Ti2AlN (#194), Re diffusion via vacancies, Al-site substitutional–vacancy pair, vacancy also on the Al site by r²SCAN (remark: this method missed its lab check; diffusion in real samples may be far faster) => activation energy of diffusion with equilibrium vacancies, referenced to bulk Al 4.46 eV
Mo3Al (#223), Mg diffusion via vacancies, Mo sublattice, paired with V_Mo, rich limits at the elemental references or the onset of spontaneous vacancy formation, other compounds not considered by optB86b-vdW on r²SCAN geometries (remark: the same calculation in r2SCAN missed its lab check; an upper bound; diffusion in real samples may be far faster) => Ea for diffusion, equilibrium cv, Mo-rich 5.83 eV, Ea for diffusion, equilibrium cv, Al-rich 5.53 eV
Al3Sc (Pm-3m), Ca migration by the vacancy mechanism, on Al's site, paired with a vacancy of Al, rich limits set by the pure elements or spontaneous vacancies, ignoring other compounds by RPBE on r²SCAN geometries (remark: the same calculation in r2SCAN missed its lab check; diffusion in real samples may be far faster) => Ea for diffusion, equilibrium cv, Al-rich 2.20 eV, Ea for diffusion, equilibrium cv, Sc-rich 1.62 eV
IrSi (Pnma), Cu migration by the vacancy mechanism, on Si's site, paired with a vacancy of Si, axes b < a < c, rich limits set by the pure elements or spontaneous vacancies, ignoring other compounds by r²SCAN (remark: this method missed its lab check; diffusion in real samples may be far faster) => Ea for diffusion, equilibrium cv, Ir-rich 2.50 eV, Ea for diffusion, equilibrium cv, Si-rich 3.96 eV
Ni2Al3 (#164), Ir diffusion via vacancies, Ni sublattice, paired with V_Ni, rich limits at the elemental references or the onset of spontaneous vacancy formation, other compounds not considered by RPBE on r²SCAN geometries (remark: the same calculation in r2SCAN missed its lab check; diffusion in real samples may be far faster) => Ea for diffusion, equilibrium cv, Ni-rich 4.77 eV, Ea for diffusion, equilibrium cv, Al-rich 3.29 eV
OsAl (#221), La diffusion via vacancies, Al sublattice, paired with V_Al, rich limits at the elemental references or the onset of spontaneous vacancy formation, other compounds not considered by optB86b-vdW on r²SCAN geometries (remark: the same calculation in r2SCAN missed its lab check; an upper bound; diffusion in real samples may be far faster) => Ea for diffusion, equilibrium cv, Os-rich 5.42 eV, Ea for diffusion, equilibrium cv, Al-rich 6.16 eV
NiAl (Pm-3m), Re migration by the vacancy mechanism, on Ni's site, paired with a vacancy of Ni, rich limits set by the pure elements or spontaneous vacancies, ignoring other compounds by PBEsol on r²SCAN geometries (remark: the same calculation in r2SCAN missed its lab check; diffusion in real samples may be far faster) => Ea for diffusion, equilibrium cv, Ni-rich 4.55 eV, Ea for diffusion, equilibrium cv, Al-rich 3.43 eV
Ta2C (#164), Pt diffusion via vacancies, Ta sublattice, paired with V_Ta, rich limits at the elemental references or the onset of spontaneous vacancy formation, other compounds not considered by RPBE on r²SCAN geometries (remark: the same calculation in r2SCAN missed its lab check; diffusion in real samples may be far faster) => Ea for diffusion, equilibrium cv, Ta-rich 7.06 eV, Ea for diffusion, equilibrium cv, C-rich 6.07 eV